DFT results

At the HSE06 level, YCuSTe [R-3m] shows an E_f of -1.37 eV/atom.